Simulation summary

SnRh3(111) surface (Pm-3m, No. 221), 9.0-Å-thick slab; HSE06; calculated band-gap energy: 0.00 eV
SrCuP (P-6m2), (11-20) surface, 10.1 Å film; PBEsol (remark: doubtful: the gap is so narrow that the bands may be crossed or inverted); calculated band-gap energy: 0.10 eV
CdSrBaAs2(100) surface (Cmc21, No. 36), 9.0-Å-thick slab; r²SCAN+D4; calculated band-gap energy: 0.91 eV
ordered BaCd0.5Zn0.5OS(11-20) surface (P3m1, No. 156), 10.2-Å-thick slab; r²SCAN+rVV10; calculated band-gap energy: 2.65 eV